Simulation summary

formula; theory; remark; result
gas-phase dissociation In(MeCp)Me2⁺ → InMe2 + MeCp⁺; ωB97M-V//ωB97X-D3(BJ); "not checked against measurements; a ground state's spin is unsure"; dissociation energy at 0 K 3.38 eV
the reaction cyclo[BBB]* → BBB* on Ir(111); harmonic transition-state theory on optB88-vdW//rev-vdW-DF2; "the same calculation in rev-vdW-DF2 missed its lab check on barriers; no saddle, as the path falls straight to the products; a reactant or product has no intact minimum"; log10 of the backward rate constant in s⁻¹ (300 °C) 3.2